Simulation summary

## alpha-Ir2NdSi2
DFT (r2SCAN) results
crystal density: 11.38 g/cm3
E_compound − E_competing phases: -103 meV/atom
D(E_F): 0.39 per eV per atom

## SnCaTeO6 in Pna21
r²SCAN+rVV10 results
calculated band gap: 2.75 eV

## (121)-oriented ZnLi2GeSe2S2 surface in C2
r²SCAN+rVV10 results
remark: from the mean of two faces 0.3 eV apart; a learned potential puts a cut that couldn't be used 0.06 J/m² lower
EA (semi-local DFT): 4.02 eV
ionisation energy I at the semilocal level: 6.70 eV

## YGd3BaSi3O13 in P63
r²SCAN+U ΔSCF, scaled to measurement results
energy of the first 4f→5d absorption band of Ce³⁺: 3.84 eV
photon energy of Ce(III) 5d-4f luminescence: 3.28 eV